First-principles data

Within PBEsol, rhombohedral PbSnNaKBr<sub>6</sub> (space group R3, rhombohedral) is found to have a bulk elastic modulus of 20 GPa. trigonal In<sub>2</sub>Ag<sub>3</sub> (space group P-3m1, trigonal) was studied in PBEsol, where its bulk elastic modulus equals 81 GPa. Cd4ZnS4Se (space group R3m) was studied in PET-MAD-S 1.6 (machine-learned potential), where its bulk elastic modulus equals 60 GPa. tetragonal NiHf<sub>4</sub>Si (space group I422, tetragonal) was studied in PBEsol, where its bulk elastic modulus equals 139 GPa. Within HSE06, TaMoW2 (space group Fm-3m) is found to have a bulk elastic modulus of 286 GPa. Within PBEsol, cubic Bi<sub>2</sub>Pd (space group Pa-3, cubic) is found to have a bulk elastic modulus of 85 GPa. HgCd2S2Se (space group I-4m2) was studied in LDA, where its bulk elastic modulus equals 65 GPa. Within PBEsol, Li3TaTe4 (space group P-43m) is found to have a bulk elastic modulus of 8 GPa. monoclinic MgCu<sub>2</sub>SiSeSTe<sub>2</sub> (space group Cm, monoclinic) was studied in HSE12+SOC, where its bulk elastic modulus equals 56 GPa. monoclinic ThRbCsGeS<sub>4</sub> (space group P2/m, monoclinic) was studied in PBEsol, where its bulk elastic modulus equals 43 GPa. Within PBEsol, tetragonal InRu<sub>3</sub>Nb<sub>2</sub> (space group P4/mmm, tetragonal) is found to have a bulk elastic modulus of 221 GPa. Sr5Ga (space group P4/mmm) was studied in MACE-MPA-0 (machine-learned potential), where its bulk elastic modulus equals 19 GPa.